Computed values

HSE06 on r2SCAN geometries predicts that an O atom (bonded to 1 In and 2 Ga; 2.89 Å from the defect) at an O vacancy holding one H (charge -1; as H on metal; the missing O was bonded to 1 In, 1 Ga and 1 Zn; nearest metals Ga at 1.8 Å, Zn at 1.9 Å, In at 2.6 Å, Ga at 2.8 Å and Ga at 3.4 Å) in low-density a-InGaZnO4 (ρ = 5.53 g/cm³) (remark: such values missed their lab check; a learned potential made the glass; metals trap two of the electrons, and in HSE06 such forms are almost never as stable as charge +1) has a ¹⁷O C_Q of 6.40 MHz. ωB97X-D3(BJ) gives gaseous SnCl3(dmae)⁻ (doublet, anion of: trichloro(2-dimethylaminoethoxo)tin) a Hirshfeld charge on Sn of 0.39 e, a least positive Hirshfeld charge at a single Cl center of -0.37 e, a highest q_Hirshfeld among the Cl atoms of -0.34 e, a Hirshfeld charge on the 2-dimethylaminoethoxo ligand of -0.31 e, a Hirshfeld ρs(Sn) of 0.45 and a lowest Hirshfeld spin population on a single Cl atom of 0.11.